HfAg3KTe4 (P-43m)
functional: M06-SX
calculated band gap: 2.3 eV

ZrTiSi (P4/nmm)
functional: DFT-HSE06
density of states N(E) averaged over approximately E_F ± 0.2 eV: 0.559 states/eV per atom

Ti2Ta2NiCo6 (P3m1)
functional: r2SCAN+rVV10
formation energy per atom: -0.1 eV atom⁻¹

AuPd2Pt (P4/mmm)
functional: DFT-HSE06
formation energy per atom: 0.0 eV atom⁻¹

Sn2Mn2Sm (I4/mmm)
functional: DFT-r2SCAN
remark: not the ground state
density of states N(E) averaged over approximately E_F ± 0.2 eV: 1.281 states/eV per atom
spin polarization ratio near the Fermi energy: 71.21 %
highest spin magnetic moment among all atomic sites: 5.347 μB

K2BaSnI6 (R3), at 4 GPa
functional: DFT-r2SCAN
calculated band gap: 3.0 eV

AuLiRb2H6 (I4/mmm), +0.5% axial strain in the [100] direction
functional: PBEsol+D3
remark: doubtful
hole effective mass (harmonic mean over directions): 0.825 m0

SnAu2In2 (P3m1)
functional: DFT-r2SCAN
a-axis lattice constant: 4.424 Å
unit cell dimension c: 7.207 Å
density ρ: 10.09 g cm⁻³
average nearest-neighbour interatomic distance: 2.820 Å